When Sn on In's site next to Zn on Ga's site in InGaZnO4 (space group P2/m) (Ga and Zn ordered in rows, charge +1, spin 1/2, on the In site with 6 O at a mean 2.19 Å, about Cs symmetry, nucleus: Ga with 5 O at 1.89 to 2.00 Å, 1.94 Å from the atom with the most spin) is calculated with DD-PBE0 on HSE06 geometries (remark: the isotropic part lacks core polarization), the gallium-69 contact hyperfine constant is -68.1 MHz and the ⁶⁹Ga anisotropic hyperfine parameter b (A∥ = a + 2b) is 1.10 MHz.

We ran DD-r²SCAN on platinum on the silicon site in alpha-quartz SiO$_2$ (space group P3$_2$21, trigonal) (total magnetization (μB): 2 for q = 0, 1 for q = -1) and found that its (0/−1) CTL above the VBM is 4.72 eV and its (0/−1) CTL below the CBM is 5.86 eV.